Computed values

PBE0-D3(BJ) run on the gas-phase reaction AuMe3(NH3) → AuMe3 + NH3 finished: interatomic distance from gold to the nitrogen atom of the leaving ligand in the reactant = 2.175 Å, total Wiberg-Mayer bond order to the dissociating ligand = 0.25, relaxed force constant of the cleaved bond, before cleavage = 130 N/m, Bader charge of the leaving ligand in the reactant = 0.20 e, D_e to unrelaxed fragments = 130 kJ/mol